We ran r2SCAN+rVV10 and r2SCAN on orthorhombic BiHO6Se2 in Cmc2_1, No. 36 and found that its dimensionless Fröhlich hole–phonon coupling constant is 5.41, its E_b (hole polaron) is 255 meV and its effective LO phonon energy ħω_LO is 44 meV.
We ran r2SCAN on orthorhombic LiO4PRb2 in Cmc2_1, No. 36 and found that its root-mean-square displacement of Rb along one axis at 0 K is 0.051 Å, its root-mean-square displacement of Li along one axis at 0 K is 0.079 Å, its root-mean-square displacement of P along one axis at 0 K is 0.045 Å and its root-mean-square displacement of O along one axis at 0 K is 0.066 Å.
When Cu4Ge in I4/m is calculated with r2SCAN, the Drude plasma energy is 7.2 eV, the root-mean-square Fermi velocity is 0.96 ×10⁶ m/s, the Allen–Dynes logarithmically averaged phonon energy is 15 meV, the α²F(ω)/ω-weighted RMS phonon energy is 17 meV, the electron-phonon coupling constant λ times mean square phonon energy is 83 meV² and the λ-weighted median phonon energy is 15 meV.
When holes in the valence band of trigonal CLa2N2O2 in P-3m1, No. 164 is calculated with HSE06+SOC, the maximum power factor per unit relaxation time (PF/τ) at 300 K is 48 ×10¹⁰ W/(m K² s), the maximum power factor per unit relaxation time (PF/τ) at 600 K is 61 ×10¹⁰ W/(m K² s) and the maximum power factor per unit relaxation time (PF/τ) at 900 K is 61 ×10¹⁰ W/(m K² s).